| Formula | Symmetry | Case | Functional | Remark | Isotropic hf interaction constant a of ⁶⁹Ga [MHz] | b(⁶⁹Ga) (axial hf term, A∥ = a + 2b) [MHz] |
|---|---|---|---|---|---|---|
| wurtzite GaN | P63mc | Li on Ga's site next to S on N's site, charge +1, spin 1, about Cs symmetry, nucleus: Ga with 4 N at 1.93 to 1.94 Å, 1.94 Å from the atom with the most spin, mean of 4 alike | r2SCAN on HSE06 geometries | the isotropic part lacks core polarization; in a test radical the isotropic part was over 25% off the all-electron value | -51.5 | 0.86 |